First-principles data

With r2SCAN, we obtain for Sc3SeS3 (space group I4132) an ε2^inter(3 eV) of 8.2 and an ε2^inter(5 eV) of 7.2. With r2SCAN, we obtain for YPd (space group Cmcm) an ε2^inter(0.5 eV) of 20, an ε2^inter(0.75 eV) of 30, an ε2^inter(1 eV) of 25, an ε2^inter(1.25 eV) of 20, an ε2^inter(1.5 eV) of 18 and an ε2^inter(2 eV) of 14. With r2SCAN, we obtain for La2NiRhGe4 (space group Amm2) an ε2^inter(3 eV) of 12 and an ε2^inter(5 eV) of 9.5. Calculations on Sr5LaZn6 (space group Cmmm) with r2SCAN yield an ε2^inter(0.5 eV) of 94, an ε2^inter(0.75 eV) of 51, an ε2^inter(1 eV) of 25, an ε2^inter(1.25 eV) of 15, an ε2^inter(1.5 eV) of 13 and an ε2^inter(2 eV) of 13.